nitrogen substituting for carbon with added hydrogen close to the interface of SiO2 with the (0001) and (000-1) faces of 4H-SiC, at a depth of 3.9 Å in 4H-SiC, measured from interface 1 between its Si face (0001) and SiO2 by HISS (remark: one site in one model; the passivant doesn't stay bonded at the defect; its depth differs with its charge; the same calculation in HSE06 missed its lab check) => transition level above valence band of 4H-SiC (+2/0) 1.45 eV